First-principles data

Formula, Space group, System, Method, Result
NiMoP, P-62m, -, r²SCAN, α_sol (flat surface) 46 %; −ε1/ε2 at 633 nm 0.00; reflectivity at 633 nm 49 %; reflectance contrast between polarisations at 633 nm 0 points; intermediate-to-maximum principal plasma frequency ratio 0.97; luminous transmittance in daylight (10 nm film) 22 %
Mg2AgGe, Fm-3m, -, r²SCAN, α_sol (flat surface) 26 %; −ε1/ε2 at 250 nm 1.67; reflectivity at 250 nm 70 %; luminous transmittance in daylight (10 nm film) 19 %
Sr2Pb3, P4/mbm, -, r²SCAN, α_sol (flat surface) 45 %; −ε1/ε2 at 633 nm 0.21; reflectivity at 633 nm 55 %; luminous transmittance in daylight (10 nm film) 32 %
Sn2In6Ca, Fmmm, -, r²SCAN, α_sol (flat surface) 16 %; −ε1/ε2 at 633 nm 1.83; reflectivity at 633 nm 85 %; luminous transmittance in daylight (10 nm film) 18 %; reflectance contrast between polarisations at 633 nm 0 points; average interband ε2 from 800 to 2500 nm 83.2
Ti3SiC2 MAX phase, -, -, r²SCAN, α_sol (flat surface) 46 %; −ε1/ε2 at 633 nm 0.00; reflectivity at 633 nm 52 %; luminous transmittance in daylight (10 nm film) 22 %; reflectance contrast between polarisations at 633 nm 1 points; intermediate-to-maximum principal plasma frequency ratio 1
Ba6Ge, P-31m, -, r²SCAN, α_sol (flat surface) 54 %; −ε1/ε2 at 555 nm 0.33; reflectivity at 555 nm 46 %; luminous transmittance in daylight (10 nm film) 48 %; reflectance contrast between polarisations at 555 nm 3 points; intermediate-to-maximum principal plasma frequency ratio 0.77
Al2BaSi2, I4/mmm, -, r²SCAN, α_sol (flat surface) 57 %; −ε1/ε2 at 300 nm 0.50; reflectivity at 300 nm 61 %; luminous transmittance in daylight (10 nm film) 25 %; reflectance contrast between polarisations at 300 nm 25 points
MgZn2-type Cd2Ca, -, -, r²SCAN, α_sol (flat surface) 28 %; −ε1/ε2 at 555 nm 0.80; reflectivity at 555 nm 68 %; luminous transmittance in daylight (10 nm film) 30 %; reflectance contrast between polarisations at 555 nm 7 points
BiAcTe4, P4/nmm, -, r2SCAN+rVV10, α_sol (flat surface) 37 %; −ε1/ε2 at 633 nm 0.47; reflectivity at 633 nm 60 %
LiPt2Ga, Fm-3m, -, r²SCAN, α_sol (flat surface) 33 %; −ε1/ε2 at 633 nm 0.43; reflectivity at 633 nm 60 %; luminous transmittance in daylight (10 nm film) 29 %; reflectance contrast between polarisations at 633 nm 0 points; intermediate-to-maximum principal plasma frequency ratio 1
Cu2BaSb2, P4/nmm, -, r²SCAN, α_sol (flat surface) 50 %; −ε1/ε2 at 633 nm 0.00; reflectivity at 633 nm 34 %; luminous transmittance in daylight (10 nm film) 34 %
LiNiSb, R-3m, -, r²SCAN, α_sol (flat surface) 42 %; −ε1/ε2 at 633 nm 0.58; reflectivity at 633 nm 56 %; luminous transmittance in daylight (10 nm film) 45 %; reflectance contrast between polarisations at 633 nm 23 points; average interband ε2 from 800 to 2500 nm 23.4
HfTiCl2, R3m, "wavelength: 633, thickness: 10", r²SCAN, α_sol (flat surface) 64 %; luminous transmittance in daylight (10 nm film) 35 %; width of the hyperbolic energy window 0.00 eV; reflectance contrast between polarisations at 633 nm 2 points
Ga2Mg2Li, P4/mbm, -, r²SCAN, α_sol (flat surface) 28 %; −ε1/ε2 at 250 nm 1.70; reflectivity at 250 nm 70 %; luminous transmittance in daylight (10 nm film) 15 %
PdNb9, R-3m, -, r2SCAN+rVV10, α_sol (flat surface) 29 %; −ε1/ε2 at 633 nm 0.55; reflectivity at 633 nm 69 %; luminous transmittance in daylight (10 nm film) 19 %; reflectance contrast between polarisations at 633 nm 8 points; average interband ε2 from 800 to 2500 nm 78.5
CaMg2Ag, Pnma, -, r²SCAN, α_sol (flat surface) 20 %; −ε1/ε2 at 350 nm 1.69; reflectivity at 350 nm 66 %; luminous transmittance in daylight (10 nm film) 36 %; reflectance contrast between polarisations at 350 nm 8 points; intermediate-to-maximum principal plasma frequency ratio 0.88
NiPS, P213, -, r²SCAN, α_sol (flat surface) 52 %; −ε1/ε2 at 633 nm 0.00; reflectivity at 633 nm 40 %
Sc4AsS3, I4/mmm, -, r²SCAN, α_sol (flat surface) 43 %; luminous transmittance in daylight (200 nm film) 3 %
TcMo4SiB2, I4/mcm, -, r²SCAN, α_sol (flat surface) 31 %; −ε1/ε2 at 633 nm 0.65; reflectivity at 633 nm 66 %; luminous transmittance in daylight (10 nm film) 27 %; reflectance contrast between polarisations at 633 nm 1 points; intermediate-to-maximum principal plasma frequency ratio 1
PdLiSb, F-43m, -, r²SCAN, α_sol (flat surface) 19 %; −ε1/ε2 at 633 nm 5.42; reflectivity at 633 nm 91 %; luminous transmittance in daylight (10 nm film) 69 %
Cu2Y3Si4, P-62m, -, r²SCAN, α_sol (flat surface) 50 %; −ε1/ε2 at 633 nm 0.00; reflectivity at 633 nm 50 %; luminous transmittance in daylight (10 nm film) 28 %; reflectance contrast between polarisations at 633 nm 4 points; intermediate-to-maximum principal plasma frequency ratio 0.97
LuPd2Zn, Fm-3m, -, r²SCAN, α_sol (flat surface) 28 %; −ε1/ε2 at 633 nm 0.75; reflectivity at 633 nm 57 %; luminous transmittance in daylight (10 nm film) 50 %; reflectance contrast between polarisations at 633 nm 0 points; average interband ε2 from 800 to 2500 nm 11.5
TaHfB3, Cmcm, -, r²SCAN, α_sol (flat surface) 44 %; −ε1/ε2 at 633 nm 0.00; reflectivity at 633 nm 53 %; reflectance contrast between polarisations at 633 nm 4 points; intermediate-to-maximum principal plasma frequency ratio 0.86
RhTe2, Fm-3m, -, r²SCAN, α_sol (flat surface) 43 %; −ε1/ε2 at 633 nm 0.12; reflectivity at 633 nm 53 %; daylight transmission through a film of thickness 10 nm 25 %